- Ag2HgGeSe4 (I-42m, no. 121): PET-OMAD-S (machine-learned potential) volume 25.8 Å³/atom
- NaGaSe2 (I-42d): r²SCAN volume 26.4 Å³/atom
- Ti4VCo (P4/mmm, no. 123): HSEsol volume 14.4 Å³/atom
- ordered Cs0.5Rb1.5CuO2 (Amm2, no. 38): r²SCAN volume 23.5 Å³/atom